DFT results

formula & symmetry & system & method & remark & result & measured \\
\hline
Hf3 N2 Zr1 & C2/m & V$_\text{Zr}^{0}$, 36-atom cell, from the pure elements & r2SCAN & - & formation energy 3.91 eV & - \\
H1 K1 S1 (11$\bar{2}$0) & R3m & 12.3 Å film & MACE-MPA-0 (machine-learned potential) & - & surface energy 0.23 J/m2 & - \\
Al1 As8 Ga3 In4 & Pm & V$_\text{As}^{0}$ (site 7 of 8), 32-atom cell, from the pure elements & PET-OMat-S+D3(BJ) (machine-learned potential) & - & formation energy 2.30 eV & - \\
Al12 Co2 Ir1 Pt1 & Pm & - & PBEsol & - & volume 14.9 Å³/atom & - \\
Ru2 Sn1 Zr1 & Fm$\bar{3}$m & Si$_\text{Sn}$, 1 in 8 & OFR2 & doubtful: it includes the strain energy of another functional's geometry & substitution energy -0.27 eV & - \\
CuAl2O4 & I41/amd & Be substituting for Al, 1 in 8 & v2-sregTM & - & density of states within about 0.4 eV of the Fermi level 0.394 states/eV per atom; spin polarisation near the Fermi level -87.45 %; net spin moment of the cell 4.991 μB; largest spin moment on one atom 0.749 μB & - \\
Al4 Fe1 La1 (001) & Pmma & 6.9 Å film & r2SCAN+SOC & - & work function 3.01 eV & - \\
Cu2 Gd1 Ge2 (100) & I4/mmm & 6.0 Å film & HSE06 & - & density of states within about 0.2 eV of the Fermi level 0.372 states/eV per atom; spin polarisation near the Fermi level 29.81 %; largest spin moment on one atom 7.298 μB & - \\
Cd2 S3 Se1 Zn2 & R3m & - & LDA & - & mean electron effective mass 0.11 m_e & - \\
Ag2 Fr2 Hf1 Se4 & C2 & Pt$_\text{Ag}$ (site 1 of 2), 1 in 8 & HSE06 & - & calculated gap between filled and empty levels 1.286 eV; net spin moment of the cell 1 μB; largest spin moment on one atom 0.500 μB & - \\
Rh2 Sr3 Zn1 & R$\bar{3}$c & V$_\text{Zn}^{0}$, 24-atom cell, from the pure elements & r2SCAN & - & formation energy 1.47 eV & - \\
As4 Ga5 P1 (100) & Imm2 & 6.0 Å film & PBEsol & - & ionization energy 5.07 eV & - \\
YRuPdSi2 & I-4m2 & neutral Y-on-Ru antisite, 25-atom cell, from the pure elements & PBEsol & - & formation energy 1.66 eV & - \\
Ga4 Mg1 O8 Zn1 & C2/m & V$_\text{Ga}^{0}$ (4-fold site), 28-atom cell & HSE06 & doubtful: the result may owe much to the strain of another method's geometry & calculated widest gap near the Fermi level 1.312 eV; calculated gap between filled and empty levels 0.326 eV & undoped Zn0.5Mg0.5Ga2O4 (alloy, spinel, Fd-3m): band gap = 4.75 eV (single crystal) \\
Ge1 In2 N4 Zn1 (100) & I$\bar{4}$2m & 7.1 Å film & HSE06 & - & calculated smallest direct gap 0.249 eV & - \\
Mn1 Se4 Ti1 V1 & P1 & Cd$_\text{Ti}$, 1 in 4 & r2SCAN & - & net spin moment of the cell 0.006 μB; largest spin moment on one atom 4.418 μB & - \\
Mo3 Ni1 Ru2 (11$\bar{2}$0) & P$\bar{6}$m2 & 6.8 Å film & HISS & doubtful: it includes the strain energy of another functional's geometry & surface energy 2.76 J/m2 & - \\
La2 Se3 & P2$_1$/m & La$_\text{i}^{0}$, 30-atom cell, Se-rich & LDA & doubtful: it includes the strain energy of another functional's geometry & formation energy 3.53 eV & - \\
Si2 Sn1 & P2/m & As$_\text{Si}$ (site 2 of 4), 1 in 16 & PBEsol & doubtful & net spin moment of the cell 0.116 μB; largest spin moment on one atom 0.017 μB & - \\
Ge3 Si10 Sn1 & Cm & Sn$_\text{Ge}^{0}$ (site 2 of 3), 28-atom cell & HSE06 & - & calculated widest gap near the Fermi level 0.806 eV; calculated gap between filled and empty levels 0.806 eV & - \\
B1 Br2 O3 Rb1 Zn2 & R32 & Zn$_\text{Br}^{0}$, 36-atom cell, from the pure elements & HSE06 & - & formation energy 4.54 eV & - \\
Fe1 Hf2 Se2 Ti1 Zr3 & Cm & - & HSEsol & doubtful: it includes the strain energy of another functional's geometry & energy of mixing from Hf3Zr3FeSe2 and Zr3Ti3FeSe2 in the P31m structure 29.91 meV/atom & - \\
Cu2SnS3 & Cmc21 & (110) surface, 11.4 Å film & MS1 & doubtful: it includes the strain energy of another functional's geometry & surface energy 0.35 J/m2 & - \\
Cu1 Pt4 & I4/m & - & r2SCAN & - & volume 14.6 Å³/atom & - \\